Computed values

We ran r2SCAN+rVV10 on the band of the bend of CH bonded to two C (the 7th highest in wavenumber of 9 such; one mode per cell) at the reacting site after the step N-H* + SiPh(OMe)3 → N-SiPh(OMe)2* + MeOH on β-Si3N4(0001) (NH2: 6.0 nm⁻², NH: 6.0 nm⁻²) (simulation cell of 1.5 nm²) (remark: such values missed their lab check in r2SCAN+rVV10; the product may have lower forms) and found that its harmonic frequency is 867 1/cm and its harmonic frequency with H replaced by D is 676 1/cm.
We ran rev-vdW-DF2 on the band of the In-O stretch of O bonded to Al, Ga and In (mixed with the bend of OH bonded to Al and In; one mode per cell) at the reacting site before the step O-H* + O-AlMe2* → (O)2AlMe* + CH4 (earlier: AlMe3 monomer binds at O-H and loses Me as CH4) on a-InGaZnO4 (6.9 OH/nm²) (simulation cell of 1.2 nm²) (remark: such values missed their lab check in r2SCAN+rVV10; one small patch, and a learned potential made the glass; less sure, as it couples to atoms that were held) and found that its harmonic frequency is 370 1/cm.
We ran r2SCAN on interstitial Li in zinc-blende GaAs (F-43m) (charge +1, Td symmetry, local vibrational mode: the only one, 3-fold degenerate) and found that its harmonic vibrational frequency is 377 1/cm, its harmonic frequency calculated in the 64-atom host supercell with one k-point is 376 1/cm and its harmonic vibrational wavenumber after ⁷Li → ⁶Li substitution of the defect Li atom is 404 1/cm.
When the band of the Hf-O stretch of OH bonded to Hf (mixed with the bend of OH bonded to Hf; the 2nd highest in wavenumber of 3 such; one mode per cell) at the reacting site before the step Hf-O-H* + AlMe3 → Hf-O-AlMe2* + CH4 (earlier: HfCl4 binds at O-H and loses Cl as HCl, then H2O replaces the grafted group's Cl with OH, releasing HCl (three times)) on (101) surface of α-cristobalite SiO2 with 4.9 Q³ silanols/nm² (simulation cell of 1.6 nm²) is calculated with PBEsol (remark: such values missed their lab check in r2SCAN+rVV10; less sure, as it couples to atoms that were held), the harmonic frequency is 618 1/cm.
When Be on Ga's site next to interstitial Be in wurtzite GaN (P63mc) (charge +1, Cs symmetry, local vibrational mode: the highest of 10, shared by the defect's Be and Be) is calculated with PBEsol at r2SCAN's lattice, the harmonic vibrational frequency is 1050 1/cm.
When the band of the rock of NH2 bonded to Al (mixed with the Al-N stretch of NH2 bonded to Al; the lower in wavenumber of 2 such; 2 modes per cell) at the reacting site before the step N-H* + N-Hf(NH2)3* → (N)2Hf(NH2)2* + NH3 (earlier: HfCl4 binds at N-H and loses Cl as HCl, then NH3 replaces the grafted group's Cl with NH2, releasing HCl (three times)) on AlN(10-10), with one NH2 on each top Al and one H on each top N (0.9 nm² cell) is calculated with PBEsol (remark: another conformer than in r2SCAN+rVV10), the harmonic freq. (intensity-weighted avg.) is 682 1/cm.
When the band of the symmetric Mo-Cl stretch of Cl bonded to two Mo (one mode per cell) at the reacting site after the step MoCl5 → MoCl4* + Cl* on adsorbate-free Mo(110) (simulation cell of 1.1 nm²) is calculated with r2SCAN+rVV10 (remark: such values missed their lab check in r2SCAN+rVV10; the product may have lower forms), the harmonic frequency is 308 1/cm.
When the band of the bend of SiH bonded to three Si (4 modes per cell) at the reacting site after the step SnH4(g) → SnH3* + H* (at two bonded surface atoms (bare Si and bare Si)) on otherwise H-covered Si(110) (1.3 nm² cell) is calculated with PBEsol (remark: the product may have lower forms), the harmonic freq. (intensity-weighted avg.) is 591 1/cm.
When the band of the scissor of CH2 bonded to C and Zn (one mode per cell) at the reacting site after the step ZnEt2 → ZnEt* + Et* on ruthenium(0001) carrying a quarter monolayer of oxygen in hcp hollows, (2×2) (simulation cell of 1.0 nm²) is calculated with r2SCAN+rVV10 (remark: such values missed their lab check in r2SCAN+rVV10; the product may have lower forms), the harmonic frequency is 1438 1/cm.
We ran r2SCAN on a defect pair of an In vacancy and H in an interstitial position in CuAu-type In0.5Ga0.5As (In and Ga in alternate (001) planes (the real alloy is mostly random), charge -1, Cs symmetry, local vibrational mode: the 3rd highest of 3, a bend or wag of H across its bond to As) (remark: a nearby empty level may soften the modes too much) and found that its harmonic vibrational frequency is 507 1/cm, its harmonic frequency calculated in the 64-atom host supercell with one k-point is 502 1/cm and its harmonic frequency with the defect's H replaced by D is 366 1/cm.
We ran r2SCAN+rVV10 on the band of the bend of OH bonded to two Al (the highest in wavenumber of 3 such; 6 modes per cell) at the reacting site before the step O-H* + HfBr4 → O-HfBr3* + HBr on α-Al2O3(0001) (hydroxylated, bridging OH: 15.3 nm⁻²) (simulation cell of 1.4 nm²) (remark: such values missed their lab check in r2SCAN+rVV10) and found that its harmonic freq. (intensity-weighted avg.) is 921 1/cm and its harmonic frequency with H replaced by D is 694 1/cm.
We ran r2SCAN+rVV10 on a loss peak (mostly the rock of CH3 bonded to N) in the infrared difference spectrum (after less before, reacting groups only, field normal to the surface, 20 cm-1 line width) of the step NMe2* + H* → HNMe2 (earlier: HNMe2 dissociates at a bond to H) on adsorbate-free Ir(111) (simulation cell of 1.0 nm²) (remark: such values missed their lab check in r2SCAN+rVV10; the product may have lower forms) and found that its harmonic frequency is 1194 1/cm.